First-principles data

[r2SCAN on HSE06 geometries] monoclinic HfO2 (P21/c, #14), Y-on-Hf substitution paired with an Al-on-Hf substitution, charge -1, spin 1/2, about C1 symmetry, nucleus: O with 3 Hf at 2.04 to 2.13 Å, 4.9 Å from the atom with the most spin (remark: this charge is never the stable one): Voronoi spin population of the atom = 0.018 electrons